First-principles data

The (11-20) surface of Y3Sb2Te (space group P-3m1) (8.6 Å thick film) was studied in r2SCAN+D3(BJ)-ATM, where its specific surface energy equals 1.16 J m-2.

Within rVV10, an atomically thin sheet of Bi2Sb4STe8 (space group Cm) (1 monolayer) is found to have a calculated minimum vertical band gap of 0.928 eV.

Copper at the iron position in V-Mo-Fe compound V2MoFe (space group P4/mmm) (sublattice concentration 1/8) was studied in PBEsol+DMFT, where its largest persistent d-electron local moment in the paramagnet equals 0.442 μB and its max. instantaneous d moment equals 1.855 μB.

CaIn2Ir4Sn4 (space group I-42m) was studied in r2SCAN, where its length of lattice vector a equals 6.998 angstrom, its c lattice constant equals 9.658 angstrom, its D_calc equals 10.63 g/cc, its average nearest-neighbor distance ⟨dNN⟩ equals 2.665 angstrom and its minimum nearest-neighbour distance equals 2.565 angstrom.